Relaxed structures from a DFT study of CH2 adsorbed on Mo(110) precovered with 1.7 C6H6 per nm²

They can include metastable forms and reference structures, such as a clean host or a free molecule. Learned potentials proposed many of the starting structures, and made any amorphous part.

A slab (C19H20Mo100), relaxed in rev-vdW-DF2 with the first 50 atoms held:
139
Lattice="13.6343 0 0 -4.5448 12.8545 0 0 0 22.5" pbc="T T F"
Mo 0 0 6
Mo 2.727 0 6
Mo 5.454 0 6
Mo 8.181 0 6
Mo 10.907 0 6
Mo -0.909 2.571 6
Mo 1.818 2.571 6
Mo 4.545 2.571 6
Mo 7.272 2.571 6
Mo 9.998 2.571 6
Mo -1.818 5.142 6
Mo 0.909 5.142 6
Mo 3.636 5.142 6
Mo 6.363 5.142 6
Mo 9.089 5.142 6
Mo -2.727 7.713 6
Mo 0 7.713 6
Mo 2.727 7.713 6
Mo 5.454 7.713 6
Mo 8.181 7.713 6
Mo -3.636 10.284 6
Mo -0.909 10.284 6
Mo 1.818 10.284 6
Mo 4.545 10.284 6
Mo 7.272 10.284 6
Mo 0.909 1.286 8.226
Mo 3.636 1.286 8.226
Mo 6.363 1.286 8.226
Mo 9.089 1.286 8.226
Mo 11.816 1.286 8.226
Mo 0 3.856 8.226
Mo 2.727 3.856 8.226
Mo 5.454 3.856 8.226
Mo 8.181 3.856 8.226
Mo 10.907 3.856 8.226
Mo -0.909 6.427 8.226
Mo 1.818 6.427 8.226
Mo 4.545 6.427 8.226
Mo 7.272 6.427 8.226
Mo 9.999 6.427 8.226
Mo -1.818 8.998 8.226
Mo 0.909 8.998 8.226
Mo 3.636 8.998 8.226
Mo 6.363 8.998 8.226
Mo 9.089 8.998 8.226
Mo -2.727 11.569 8.226
Mo 0 11.569 8.226
Mo 2.727 11.569 8.226
Mo 5.454 11.569 8.226
Mo 8.181 11.569 8.226
Mo 5.488 0.013 10.42
Mo -0.9 2.561 10.433
Mo 4.546 2.557 10.442
Mo 7.257 2.584 10.438
Mo 0.925 5.15 10.439
Mo 6.372 5.142 10.439
Mo 9.076 5.159 10.444
Mo 10.896 7.683 10.434
Mo -0.912 10.296 10.436
Mo 4.549 10.275 10.439
Mo 6.37 12.845 10.43
Mo 2.73 0.01 10.478
Mo 1.814 2.585 10.463
Mo 9.994 2.572 10.476
Mo -1.803 5.13 10.46
Mo 3.649 5.129 10.476
Mo -0.009 7.715 10.475
Mo 2.719 7.716 10.453
Mo 5.451 7.71 10.485
Mo 8.173 7.722 10.45
Mo -3.619 10.272 10.457
Mo 1.823 10.282 10.483
Mo 7.272 10.297 10.474
Mo 9.083 12.85 10.472
Mo 3.663 12.851 10.461
Mo 9.11 1.31 12.542
Mo 3.658 1.276 12.567
Mo 6.373 1.274 12.572
Mo 2.723 3.824 12.581
Mo 10.907 3.9 12.571
Mo -0.894 6.445 12.583
Mo 1.807 6.419 12.579
Mo 4.499 6.406 12.58
Mo 10.028 6.43 12.573
Mo -1.83 8.988 12.625
Mo 0.903 8.986 12.599
Mo 6.387 9.007 12.649
Mo 9.101 8.999 12.579
Mo 8.257 11.541 12.567
Mo 0.033 11.582 12.617
Mo 2.712 11.586 12.644
Mo 0.943 1.25 12.747
Mo 11.858 1.289 12.673
Mo 8.213 3.825 12.732
Mo 0.007 3.851 12.683
Mo 5.465 3.853 12.684
Mo 7.288 6.385 12.697
Mo 3.627 8.987 12.737
Mo -2.692 11.523 12.659
Mo 5.472 11.589 12.694
C -1.182 10.518 14.091
H -1.173 9.418 14.473
C 12.093 3.142 14.604
C 5.662 5.512 14.635
C 0.907 2.891 14.838
C 6.661 3.25 14.795
C 5.118 9.021 14.776
C 5.982 10.2 14.759
C 3.119 10.484 14.791
C 3.98 11.658 14.772
C 13.065 0.877 14.886
C 0.768 1.443 14.935
C 11.899 1.711 14.854
C -0.244 3.75 14.871
C 8.001 3.826 14.914
H 11.221 3.787 14.852
C 5.491 4.083 14.872
C 8.122 5.269 14.887
H 4.777 6.123 14.908
C 6.973 6.126 14.876
C 3.693 9.171 14.945
C 5.408 11.515 14.908
H 6.552 2.202 15.11
H 7.008 10.078 15.119
H 2.09 10.614 15.141
H -1.171 11.049 15.06
H 3.549 12.606 15.108
H 1.866 3.314 15.166
H 9.069 5.697 15.233
H 5.54 8.104 15.178
H 8.416 12.7 15.241
H 10.981 1.387 15.349
H 4.581 3.705 15.342
H -0.177 4.742 15.32
H 1.558 0.871 15.427
H 8.778 3.244 15.415
H 7.058 7.082 15.394
H 5.978 12.286 15.425
H 3.128 8.397 15.466

A slab (C19H20Mo100), relaxed in rev-vdW-DF2 with the first 50 atoms held:
139
Lattice="13.6343 0 0 -4.5448 12.8545 0 0 0 22.5" pbc="T T F"
Mo 0 0 6
Mo 2.727 0 6
Mo 5.454 0 6
Mo 8.181 0 6
Mo 10.907 0 6
Mo -0.909 2.571 6
Mo 1.818 2.571 6
Mo 4.545 2.571 6
Mo 7.272 2.571 6
Mo 9.998 2.571 6
Mo -1.818 5.142 6
Mo 0.909 5.142 6
Mo 3.636 5.142 6
Mo 6.363 5.142 6
Mo 9.089 5.142 6
Mo -2.727 7.713 6
Mo 0 7.713 6
Mo 2.727 7.713 6
Mo 5.454 7.713 6
Mo 8.181 7.713 6
Mo -3.636 10.284 6
Mo -0.909 10.284 6
Mo 1.818 10.284 6
Mo 4.545 10.284 6
Mo 7.272 10.284 6
Mo 0.909 1.286 8.226
Mo 3.636 1.286 8.226
Mo 6.363 1.286 8.226
Mo 9.089 1.286 8.226
Mo 11.816 1.286 8.226
Mo 0 3.856 8.226
Mo 2.727 3.856 8.226
Mo 5.454 3.856 8.226
Mo 8.181 3.856 8.226
Mo 10.907 3.856 8.226
Mo -0.909 6.427 8.226
Mo 1.818 6.427 8.226
Mo 4.545 6.427 8.226
Mo 7.272 6.427 8.226
Mo 9.999 6.427 8.226
Mo -1.818 8.998 8.226
Mo 0.909 8.998 8.226
Mo 3.636 8.998 8.226
Mo 6.363 8.998 8.226
Mo 9.089 8.998 8.226
Mo -2.727 11.569 8.226
Mo 0 11.569 8.226
Mo 2.727 11.569 8.226
Mo 5.454 11.569 8.226
Mo 8.181 11.569 8.226
Mo 5.47 0.008 10.41
Mo 8.165 0.006 10.447
Mo 1.818 2.575 10.436
Mo 7.274 2.567 10.445
Mo 9.099 5.141 10.432
Mo 3.634 5.154 10.441
Mo 5.446 7.701 10.443
Mo 10.879 7.702 10.433
Mo -0.909 10.283 10.445
Mo 7.281 10.281 10.437
Mo -4.538 12.845 10.433
Mo 10.905 0.011 10.48
Mo -0.897 2.545 10.459
Mo 4.548 2.574 10.476
Mo 9.989 2.585 10.455
Mo -1.793 5.117 10.469
Mo 0.925 5.138 10.455
Mo 6.375 5.135 10.475
Mo -0.015 7.715 10.466
Mo 2.713 7.72 10.476
Mo 8.159 7.711 10.46
Mo -3.634 10.286 10.471
Mo 1.823 10.29 10.472
Mo 4.558 10.277 10.459
Mo -1.821 12.852 10.473
Mo 3.671 1.255 12.565
Mo 11.821 1.3 12.571
Mo 5.426 3.907 12.589
Mo 10.899 3.856 12.58
Mo -0.919 6.443 12.592
Mo 1.786 6.435 12.594
Mo 4.546 6.43 12.576
Mo 7.299 6.428 12.58
Mo 10.016 6.426 12.556
Mo -1.791 8.954 12.625
Mo 0.934 8.962 12.647
Mo 3.612 8.986 12.594
Mo -2.688 11.549 12.635
Mo 2.729 11.534 12.589
Mo 0.002 11.573 12.602
Mo 5.416 11.569 12.574
Mo 0.918 1.286 12.67
Mo 6.388 1.284 12.68
Mo 9.119 1.262 12.741
Mo -0.018 3.866 12.749
Mo 2.716 3.85 12.701
Mo 8.18 3.853 12.692
Mo 6.367 9.004 12.69
Mo 9.111 8.97 12.734
Mo 8.21 11.538 12.659
C -1.237 10.492 14.084
H -0.211 10.891 14.467
C 2.476 2.048 14.615
C 6.631 3.115 14.616
C 6.532 10.729 14.6
C 0.02 2.256 14.832
H 5.633 11.339 14.848
C 7.819 11.387 14.842
C 7.637 0.866 14.887
C 1.18 1.411 14.859
H 3.35 1.413 14.871
C 8.969 1.446 14.928
C 6.461 1.681 14.868
C 9.085 2.899 14.852
C 2.638 3.476 14.884
C 0.13 3.707 14.927
C 7.924 3.737 14.884
H 5.756 3.751 14.87
C 1.46 4.295 14.879
C 7.577 8.505 14.867
C 8.897 9.112 14.932
C 6.389 9.305 14.882
C 8.99 10.561 14.871
H -1.674 10.19 15.053
H 12.698 1.824 15.158
H 10.037 3.336 15.18
H 1.552 5.329 15.228
H 7.496 7.462 15.199
H -3.711 11.009 15.222
H 2.992 12.685 15.23
H 1.137 0.437 15.349
H 7.978 4.728 15.337
H 5.473 8.919 15.332
H 7.842 12.365 15.329
H 9.763 0.888 15.433
H 5.557 1.315 15.356
H 3.536 3.841 15.385
H -0.669 4.264 15.421
H 9.706 8.555 15.408

A slab (C19H20Mo100), relaxed in rev-vdW-DF2 with the first 50 atoms held:
139
Lattice="13.6343 0 0 -4.5448 12.8545 0 0 0 22.5" pbc="T T F"
Mo 0 0 6
Mo 2.727 0 6
Mo 5.454 0 6
Mo 8.181 0 6
Mo 10.907 0 6
Mo -0.909 2.571 6
Mo 1.818 2.571 6
Mo 4.545 2.571 6
Mo 7.272 2.571 6
Mo 9.998 2.571 6
Mo -1.818 5.142 6
Mo 0.909 5.142 6
Mo 3.636 5.142 6
Mo 6.363 5.142 6
Mo 9.089 5.142 6
Mo -2.727 7.713 6
Mo 0 7.713 6
Mo 2.727 7.713 6
Mo 5.454 7.713 6
Mo 8.181 7.713 6
Mo -3.636 10.284 6
Mo -0.909 10.284 6
Mo 1.818 10.284 6
Mo 4.545 10.284 6
Mo 7.272 10.284 6
Mo 0.909 1.286 8.226
Mo 3.636 1.286 8.226
Mo 6.363 1.286 8.226
Mo 9.089 1.286 8.226
Mo 11.816 1.286 8.226
Mo 0 3.856 8.226
Mo 2.727 3.856 8.226
Mo 5.454 3.856 8.226
Mo 8.181 3.856 8.226
Mo 10.907 3.856 8.226
Mo -0.909 6.427 8.226
Mo 1.818 6.427 8.226
Mo 4.545 6.427 8.226
Mo 7.272 6.427 8.226
Mo 9.999 6.427 8.226
Mo -1.818 8.998 8.226
Mo 0.909 8.998 8.226
Mo 3.636 8.998 8.226
Mo 6.363 8.998 8.226
Mo 9.089 8.998 8.226
Mo -2.727 11.569 8.226
Mo 0 11.569 8.226
Mo 2.727 11.569 8.226
Mo 5.454 11.569 8.226
Mo 8.181 11.569 8.226
Mo 0.004 0.001 10.437
Mo 8.162 0.004 10.447
Mo 4.554 2.573 10.442
Mo 9.988 2.564 10.443
Mo -1.813 5.141 10.427
Mo 6.401 5.149 10.435
Mo 0.006 7.706 10.435
Mo 5.449 7.704 10.433
Mo 1.827 10.292 10.44
Mo 7.275 10.288 10.445
Mo 9.983 10.298 10.449
Mo -1.831 12.828 10.437
Mo 5.445 0.007 10.476
Mo 10.904 0 10.481
Mo -0.912 2.578 10.474
Mo 1.828 2.561 10.461
Mo 7.274 2.567 10.474
Mo 0.899 5.133 10.471
Mo 9.119 5.143 10.456
Mo 3.631 5.15 10.476
Mo 2.72 7.729 10.46
Mo 8.165 7.724 10.451
Mo 10.897 7.715 10.481
Mo -0.899 10.272 10.461
Mo 4.552 10.276 10.474
Mo 0.919 1.302 12.592
Mo 3.626 1.257 12.62
Mo 11.88 1.278 12.586
Mo 0.051 3.837 12.585
Mo 2.747 3.863 12.633
Mo 5.443 3.895 12.605
Mo 4.555 6.432 12.574
Mo 7.254 6.43 12.565
Mo 9.988 6.427 12.568
Mo -1.84 9.027 12.58
Mo 3.634 8.97 12.579
Mo -2.708 11.576 12.575
Mo 0.014 11.573 12.58
Mo 2.71 11.567 12.577
Mo 5.39 11.586 12.589
Mo 6.319 1.293 12.665
Mo 9.073 1.296 12.694
Mo 10.897 3.85 12.67
Mo 8.163 3.887 12.73
Mo -0.881 6.416 12.667
Mo 0.905 8.981 12.687
Mo 6.369 9.008 12.686
Mo 8.182 11.547 12.69
Mo 1.85 6.403 12.75
Mo 9.115 8.975 12.75
C 4.83 2.401 14.076
H 3.812 1.997 14.47
C 10.748 2.166 14.608
C -0.688 8.211 14.607
C 6.536 10.7 14.625
C 9.671 4.379 14.834
C 7.567 8.461 14.846
C 9.472 1.501 14.876
H 11.657 1.577 14.864
C 8.288 2.303 14.892
C 10.876 3.599 14.861
C 8.358 3.756 14.922
C 0.325 5.965 14.867
C 1.65 6.556 14.939
C -0.859 6.776 14.851
C 1.764 8.005 14.865
H -1.571 8.842 14.856
C 0.6 8.842 14.877
C 8.895 9.059 14.935
C 6.385 9.272 14.88
C 8.994 10.509 14.893
H 5.641 11.307 14.879
C 7.828 11.341 14.878
H 5.283 2.688 15.043
H 0.241 4.926 15.207
H 9.732 5.428 15.155
H 7.474 7.415 15.168
H 2.712 8.443 15.202
H -3.7 10.952 15.238
H 7.366 1.838 15.255
H 11.773 3.991 15.342
H -1.766 6.415 15.342
H 5.47 8.884 15.33
H 0.644 9.834 15.328
H 9.457 0.526 15.364
H 7.548 4.308 15.404
H 2.45 5.989 15.421
H 9.685 8.498 15.44
H 7.867 12.315 15.368

A slab (C19H20Mo100), relaxed in rev-vdW-DF2 with the first 50 atoms held:
139
Lattice="13.6343 0 0 -4.5448 12.8545 0 0 0 22.5" pbc="T T F"
Mo 0 0 6
Mo 2.727 0 6
Mo 5.454 0 6
Mo 8.181 0 6
Mo 10.907 0 6
Mo -0.909 2.571 6
Mo 1.818 2.571 6
Mo 4.545 2.571 6
Mo 7.272 2.571 6
Mo 9.998 2.571 6
Mo -1.818 5.142 6
Mo 0.909 5.142 6
Mo 3.636 5.142 6
Mo 6.363 5.142 6
Mo 9.089 5.142 6
Mo -2.727 7.713 6
Mo 0 7.713 6
Mo 2.727 7.713 6
Mo 5.454 7.713 6
Mo 8.181 7.713 6
Mo -3.636 10.284 6
Mo -0.909 10.284 6
Mo 1.818 10.284 6
Mo 4.545 10.284 6
Mo 7.272 10.284 6
Mo 0.909 1.286 8.226
Mo 3.636 1.286 8.226
Mo 6.363 1.286 8.226
Mo 9.089 1.286 8.226
Mo 11.816 1.286 8.226
Mo 0 3.856 8.226
Mo 2.727 3.856 8.226
Mo 5.454 3.856 8.226
Mo 8.181 3.856 8.226
Mo 10.907 3.856 8.226
Mo -0.909 6.427 8.226
Mo 1.818 6.427 8.226
Mo 4.545 6.427 8.226
Mo 7.272 6.427 8.226
Mo 9.999 6.427 8.226
Mo -1.818 8.998 8.226
Mo 0.909 8.998 8.226
Mo 3.636 8.998 8.226
Mo 6.363 8.998 8.226
Mo 9.089 8.998 8.226
Mo -2.727 11.569 8.226
Mo 0 11.569 8.226
Mo 2.727 11.569 8.226
Mo 5.454 11.569 8.226
Mo 8.181 11.569 8.226
Mo 5.496 0.007 10.435
Mo 10.913 0.002 10.425
Mo -0.901 2.567 10.434
Mo 4.543 2.559 10.436
Mo 0.918 5.149 10.44
Mo 6.367 5.144 10.444
Mo 9.078 5.155 10.449
Mo 2.709 7.715 10.444
Mo 8.189 7.712 10.439
Mo 10.903 7.685 10.44
Mo -0.91 10.296 10.448
Mo 4.54 10.278 10.438
Mo 2.725 0.013 10.471
Mo 1.812 2.586 10.461
Mo 7.258 2.583 10.451
Mo 9.988 2.573 10.482
Mo -1.804 5.13 10.463
Mo 3.644 5.132 10.473
Mo -0.01 7.716 10.48
Mo 5.451 7.712 10.48
Mo -3.623 10.275 10.46
Mo 1.82 10.273 10.474
Mo 7.27 10.291 10.472
Mo 3.665 12.853 10.454
Mo 9.076 12.852 10.468
Mo 3.65 1.28 12.567
Mo 6.35 1.283 12.566
Mo 9.081 1.279 12.567
Mo 2.723 3.83 12.58
Mo 10.89 3.879 12.578
Mo -0.894 6.448 12.594
Mo 1.814 6.422 12.578
Mo 4.492 6.436 12.589
Mo 10.026 6.432 12.576
Mo -1.827 8.985 12.633
Mo 0.937 9.001 12.619
Mo 6.418 8.985 12.586
Mo 9.088 9.003 12.582
Mo 8.226 11.541 12.582
Mo 0.012 11.584 12.615
Mo 0.946 1.253 12.741
Mo 11.851 1.276 12.669
Mo 0 3.844 12.686
Mo 5.461 3.858 12.685
Mo 7.276 6.403 12.694
Mo 3.639 9.01 12.706
Mo -2.711 11.525 12.651
Mo 2.705 11.589 12.738
Mo 5.447 11.568 12.662
Mo 8.208 3.834 12.752
C -1.24 10.562 14.095
H -1.193 9.464 14.476
C 12.043 3.05 14.609
C 5.633 5.56 14.625
C 5.266 9.851 14.611
C 6.66 3.317 14.844
C 4.231 12.088 14.834
C 13.075 0.81 14.855
C 0.762 1.41 14.93
C 11.884 1.614 14.852
C 0.864 2.86 14.86
C -0.306 3.689 14.874
H 11.157 3.674 14.862
C 7.989 3.912 14.935
C 5.479 4.131 14.877
C 8.091 5.362 14.893
H 4.74 6.169 14.881
C 6.926 6.197 14.88
C 3.981 9.209 14.889
H 6.166 9.248 14.868
C 2.811 10.036 14.889
C 5.422 11.286 14.853
C 2.909 11.485 14.928
H -1.26 11.095 15.063
H 8.856 0.28 15.158
H 6.565 2.272 15.167
H 1.809 3.304 15.199
H 9.032 5.803 15.238
H 1.872 9.595 15.242
H 8.453 12.624 15.193
H 10.983 1.245 15.349
H 4.565 3.747 15.334
H -0.268 4.68 15.329
H 6.327 11.661 15.333
H 1.562 0.849 15.419
H 8.776 3.35 15.444
H 6.968 7.17 15.372
H 3.947 8.239 15.386
H 2.107 12.05 15.408
